We ran r2SCAN+rVV10 on CaLa6Te8 (space group Fm-3m) and found that its calculated band gap is 0.0 eV.

When C16H15IN2 (space group P-1) is calculated with r2SCAN+rVV10, the electron mass (at 9° from b) is 1.8 m_e and the electron mass (at 5° from a) is 6.7 m_e.

We ran r2SCAN+U on YbV(AsO4)2 (space group C2/m) and found that its states at the Fermi level per eV per atom of its element (Yb 5d) is 0.007, its states at the Fermi level per eV per atom of its element (Yb 4f) is 4.63, its states at the Fermi level per eV per atom of its element (V 3d) is 1.26, its states at the Fermi level per eV per atom of its element (As 4s) is 0.006, its states at the Fermi level per eV per atom of its element (As 4p) is 0.011 and its states at the Fermi level per eV per atom of its element (O 2p) is 0.069.

We ran r2SCAN meta-GGA on Mn2Pd3Pt (space group Cmmm) and found that its mean Bader charge (Mn) is 0.91 e, its mean Bader charge (Pd) is -0.39 e and its mean Bader charge (Pt) is -0.64 e.

We ran r2SCAN meta-GGA on Sr2Rh2Sb (space group C2/c) and found that its width of hyperbolic range is 0.00 eV and its mean interband ε2 from 800 to 2500 nm is 29.

When Mg2AlO2(BO3) (space group Pbam) is calculated with r2SCAN meta-GGA, the nearest neighbours (B–O) is 1.36 Å, the nearest neighbours (Al–O) is 1.88 Å and the nearest neighbours (Mg–O) is 1.97 Å.

When Na4ThW4O16 (space group I41/a) is calculated with r2SCAN + SOC, the valence spin splitting is 0.00 meV, the valence spin splitting coefficient α is 0.00 eV Å, the conduction spin splitting is 0.00 meV and the conduction spin splitting coefficient α is 0.00 eV Å.

When ScPd6Sn2 (space group C2/m) is calculated with r2SCAN meta-GGA, the unscreened plasma energy of free electrons is 4.46 eV, the least unscreened plasma energy over polarisations is 3.71 eV, the plasmonic quality −ε1/ε2 at 633 nm is 0.31, the sunlight absorbed by an opaque piece is 39 %, the daylight through a 10 nm film is 31 % and the width of hyperbolic range is 0.00 eV.